Simulation summary

CAM-B3LYP run on ordered KLiTe0.25Se0.75 in #6 finished: theoretical energy band gap = 6.09 eV
PBEsol+SOC run on MgFeF6 in #148, +2.4% biaxial strain in the (0001) plane finished: theoretical energy band gap = 0.00 eV
B1WC run on ordered Sc0.25Ga0.25Al0.5N in #65, +0.75% uniaxial strain along [100] finished: theoretical energy band gap = 3.37 eV
HSE06 run on Cu2ZnSnS3Se in P1, +2% uniaxial strain along [010] finished: theoretical energy band gap = 1.17 eV
SOGGA11-X run on cesium hexafluoroaurate in #148 finished: theoretical energy band gap = 7.10 eV
HSE06 run on InBi in P4/nmm, +2.25% shear strain between [100] and [001] finished: theoretical energy band gap = 0.00 eV
LDA run on Cd3Se2Te in #5 finished: theoretical energy band gap = 0.00 eV
HSE06 run on Nb3In in Pm-3n, at 6 GPa finished: theoretical energy band gap = 0.00 eV; vs experiment: Nb3In (Pm-3n) at ambient pressure: band gap 0 eV (a metal, no gap)
SCAN run on MoPd4 in #87, +3% biaxial strain in the (001) plane, other dimensions held finished: theoretical energy band gap = 0.00 eV
HSE06 run on Sc2TeSe in R-3m finished: theoretical energy band gap = 0.00 eV
r²SCAN-L run on YPtGe3 in #107 finished: theoretical energy band gap = 0.00 eV
HSE06 run on Cs2SiCl4Br2 in #139 finished: theoretical energy band gap = 4.04 eV
QSGW run on SrMg2Bi2 in #139, -2% biaxial strain in the (001) plane finished: theoretical energy band gap = 0.54 eV
OFR2 run on PdAuIn in #74 finished: theoretical energy band gap = 0.00 eV
vdW-DF3-opt1 run on InGa in P-6m2 finished: theoretical energy band gap = 0.00 eV
HSE06 run on InGa5ScP7 in #160 finished: theoretical energy band gap = 1.66 eV